First-principles data

| crystal | symmetry | case | method | remark | calculated bandgap [eV] |
|---|---|---|---|---|---|
| AsGa₂In₂P₂Sb | Pm | at 0.5 GPa | vdW-DF-cx | - | 0.00 |
| AgHf₄Pt | P4/mmm | - | HISS | - | 0.00 |
| ordered Si₀.₅Ge₀.₅O₂ | P1 | - | DFT (PBEsol) | - | 4.26 |
| CuSbTe | Pmn21 | on the lattice of NiSbTe | HSE06 hybrid DFT | - | 0.00 |
| AsN | C2/m | - | optB88-vdW | doubtful: it relaxed to a cell whose proportions differ from the given one's by over 8% | 1.67 |
| Br₂Mg₂Se | P-3m1 | - | HSE06+D3(BJ) | - | 3.97 |
| Al₃BN₄ | P-43m | - | r2SCAN+D4 | - | 3.98 |
| Al₂CuPt | Cmmm | - | HSE06 hybrid DFT | - | 0.00 |